Simulation summary

According to r2SCAN, Ba2GeIr3O12 (R-3m) has an electron occupation of the 5d subshell per iridium atom of 6.2, a centre of gravity of the occupied Ir 5d states with respect to the Fermi energy of -4.44 eV, an electron occupation of the 2p subshell per oxygen atom of 4.9 and a centre of gravity of the occupied O 2p states with respect to the Fermi energy of -3.72 eV.

At the r2SCAN level, V3Mo3B4 (Amm2) shows an average V Bader charge of 0.95 e, an average Mo Bader charge of 0.51 e and an average B Bader charge of -1.09 e.

At the r2SCAN+rVV10 level, WTe2I (Pmmn) shows an electron occupation of the 5p subshell per iodine atom of 5.1 and a centre of gravity of the occupied I 5p states with respect to the Fermi energy of -2.44 eV.

According to HSE06, Na2Al2Se3 (C2/m) has a calculated lowest direct bandgap of 2.78 eV and a calculated fundamental gap including spin–orbit effects of 2.60 eV.

According to r2SCAN+rVV10, BaSn2S3 (Pm) has an electron effective mass of 0.47 m₀.

According to r2SCAN shifted to the HSE06 gap, Li3PrPm2Se6 (C2/m) has a refractive index extrapolated to infinite wavelength of 2.50, an electronic dielectric constant of 6.24, a n at 589 nm of 2.70, a zero-frequency electronic birefringence Δn(0) of 0.107, a birefringence at 589 nm of 0.141 and a photon energy hν at the 1 per micron onset of direct absorption of 3.12 eV.

According to r2SCAN+rVV10, V2PTe2 (R-3m) has a mean V Bader volume of 10.4 Å3, a mean P Bader volume of 19.5 Å3 and a mean Te Bader volume of 33.1 Å3.

At the r2SCAN level, Zr3C2S (P63/mmc) shows an imaginary part of the interband dielectric function at 3 eV of 5.9 and an imaginary part of the interband dielectric function at 5 eV of 9.1.

According to r2SCAN shifted to the HSE06 gap, I2O5 (P21/c) has a RI at 589 nm (7° from the c axis) of 2.11, a n_b(589 nm) of 2.21 and a n(589 nm) nearly ⊥ bc of 2.38.

According to r2SCAN, Mg6Rh5Zn (Immm) has an ω_p of 4.73 eV, an RMS Fermi velocity of 6.18 ×10⁵ m/s, a resistivity–mean free path product (ρλ) of 14.7 ×10⁻¹⁶ Ω m², a ħω_p,min of 4.43 eV, a max. plasma freq. of 4.91 eV and a resistivity–mean free path product along the best axis of 14.2 ×10⁻¹⁶ Ω m².

According to r2SCAN+SOC, Li4SiSe4 (Cmcm) has a valence-band spin-splitting energy of 0.00 meV, a linear spin-splitting coefficient for holes of 0.00 eV Å, a conduction-band spin splitting of 0.00 meV and a spin-splitting coefficient α_CB of 0.00 eV Å.

At the r2SCAN level, VMo11 (Immm) shows an electron occupation of the 3d subshell per vanadium atom of 3.8, a centre of gravity of the occupied V 3d states with respect to the Fermi energy of -1.95 eV, an electron occupation of the 4d subshell per molybdenum atom of 5.2 and a centre of gravity of the occupied Mo 4d states with respect to the Fermi energy of -2.88 eV.

At the HSE06 level, Rh3VS4 (P-43m) shows a calculated E_gap of 0.00 eV.

According to r2SCAN, Ni2IrZn8 (Cmmm) has a nearest-neighbour Ni–Zn distance of 2.35 Å, a distance between nearest zinc atoms of 2.49 Å and a nearest-neighbour Ir–Zn distance of 2.50 Å.

At the r2SCAN level, Cu3Au12Zn (P4/mmm) shows a C_abs/V of a small sphere in water (400–700 nm) of 29 μm²/μm³ and a C_abs/V of a small sphere in water (700–1350 nm) of 1.2 μm²/μm³.

At the r2SCAN+U level, MgGaVO4 (P41) shows a density-of-states mass of conduction electrons of 20 m₀, an effective density of states in the conduction band at 300 K of 2.2e+21 cm^-3, a spacing of the two lowest conduction bands in the spin channel of the CBM of 0.00 eV, a hole eff. mass of 41 m₀, a m_dh* of 18 m₀ and a 300 K effective density of valence-band states N_V of 1.9e+21 cm^-3.